| Crystal | Theory | Magnetic moment per atom [μ_B/atom] |
|---|---|---|
| tetragonal SnP | r²SCAN | 0.00 |